{"compound": "AlCu (11-20)", "space_group": "R-3m", "system": "8.3 Å film", "method": "PBEsol", "mean distance to the nearest neighbour [Å]": 2.541, "distance between the film's outermost nuclei [Å]": 7.046, "shortest distance between two atoms [Å]": 2.452}
{"compound": "TlPb", "system": "(11-20) film, about 10 Å thick ({110} on the underlying cubic axes), with Sn for the outermost Pb", "method": "LDA", "mean distance to the nearest neighbour [Å]": 3.220, "height between the outermost atoms [Å]": 8.342, "distance from a replaced site to the nearest atom of the rest of the film [Å]": 3.137}
{"compound": "SnPbSi6 (11-20)", "space_group": "R3m", "system": "8.2 Å film", "method": "PBE", "mean distance to the nearest neighbour [Å]": 2.455, "distance between the film's outermost nuclei [Å]": 7.501, "shortest distance between two atoms [Å]": 2.310}
{"compound": "NiAs-type TiS (10-10)", "system": "8.3 Å film", "method": "PBEsol", "mean distance to the nearest neighbour [Å]": 2.377, "distance between the film's outermost nuclei [Å]": 7.442, "shortest distance between two atoms [Å]": 2.319}